compound	symmetry	case	method	remark	result
rhombohedral aluminum trifluoride	-	magnesium interstitial, using elemental reference phases for the atomic chemical potentials	r²SCAN with HSE06 band edges	a lower state may be missing; an unsure finite-size correction; not checked against measurements	defect formation energy at mid-gap -1.75 eV; ground-state defect charge for EF − EV = Eg/2 2 e
alpha-quartz SiO2	P3221	C on Si's site next to Sn on Si's site, charge 0	r2SCAN meta-GGA	such values missed their lab check	initial-state chemical shift of the oxygen 1s binding energy for one atom 3.0 Å from the centre of the defect, referenced to the perfect lattice -0.02 eV; initial-state chemical shift of the silicon 2p binding energy for one atom 3.2 Å from the centre of the defect, referenced to the perfect lattice 0.32 eV; initial-state chemical shift of the silicon 2p binding energy for one atom 3.5 Å from the centre of the defect, referenced to the perfect lattice 0.28 eV; initial-state chemical shift of the silicon 2p binding energy for one atom 3.7 Å from the centre of the defect, referenced to the perfect lattice -0.19 eV; initial-state chemical shift of the silicon 2p binding energy for one atom 3.8 Å from the centre of the defect, referenced to the perfect lattice 0.18 eV; initial-state chemical shift of the silicon 2p binding energy for one atom 4.0 Å from the centre of the defect, referenced to the perfect lattice -0.13 eV
titanium disilicide (TiSi2)	Fddd	titanium-on-silicon antisite, a shortest, b intermediate, c longest	r²SCAN + dilute-defect thermodynamics with r²SCAN vibrations	not checked against measurements	log10 ceq (per lattice site) at 400 °C, stoichiometric composition -16.4; lg cd at thermal equilibrium, 400 °C, +0.2 at.% Si off stoichiometry, cd per lattice site -34.3; lg cd at thermal equilibrium, 400 °C, +0.2 at.% Ti off stoichiometry, cd per lattice site -2.7
gaseous 3-hexyne	-	C atom (bonded to 3 H and C; one of 2 alike), molecule in vacuo	r²SCAN ΔSCF on r²SCAN+rVV10 geometries	-	C 1s core ionization energy (vacuum-level reference, calibrated using one measured peak) 290.58 eV; C 1s chemical shift referenced to the carbon atom bonded to 4 H in the free CH4 molecule -0.26 eV; initial-state component of the C 1s binding energy shift with respect to C coordinated by 4 H atoms in gaseous CH4 0.40 eV; screening term in ΔEB(C 1s) relative to C bound to 4 H in CH4(g) -0.66 eV
single Ir adatom on the Ir_0.75Pd_0.25 surface alloy on Ir(111) (alloyed in the top layer only)	-	-	transition-state theory on RPBE with r²SCAN+rVV10's prefactor	not checked against measurements; the added element's arrangement is assumed; the prefactor is assumed, and may be tenfold off	rate constant kex(25 °C) per path for exchange with a surface atom 3.6e-10 s⁻¹; rate constant kex(100 °C) per path for exchange with a surface atom 9.3e-06 s⁻¹; rate constant kex(250 °C) per path for exchange with a surface atom 0.99 s⁻¹; rate constant kex(400 °C) per path for exchange with a surface atom 600 s⁻¹
copper (Cu)	Fm-3m	substitutional Ru-Cl pair (both on Cu sites), 108-site supercell, pair separation 2.38 Å, lattice-site separation 2.53 Å, 4 common host neighbors	RPBE on rescaled r²SCAN geometries	the same calculation in r2SCAN missed its lab check on indium's pairs in Cu and Ag; the interaction reaches far, so further shells and periodic images may matter	binding energy of the complex (positive if association is favoured) -0.029 eV
W	Im-3m	free-standing 0.62 nm diameter [100] nanowire, 6 atoms per repeat, 300 K, current along the wire	RPBE on rescaled r²SCAN geometries	not checked against measurements; very sensitive to the Fermi level	ballistic conductance at E − EF = -0.2 eV 8.99 G₀; ballistic conductance at E − EF = -0.1 eV 8.38 G₀; ballistic conductance at E − EF = +0.1 eV 1.62 G₀; ballistic conductance at E − EF = +0.2 eV 2.87 G₀
Si(100)-(2×1), with one Cl on each dimer atom	-	etch step (*Ge)(*Si)(*SiCl)SiCl + HCl(g) → (*Ge)(*SiCl)SiCl2 + *SiH (HCl breaking the Si-Si back bond; Ge in place of one of the site's Si neighbours), 1.18 nm² cell	HSE06-D3(BJ)//r²SCAN+rVV10 with a ωB97M-V cluster correction	not checked against measurements	ΔE_ads prior to reaction (< 0 when bound) -0.15 eV; reaction energy ΔEr (product relative to isolated reactants) 0.06 eV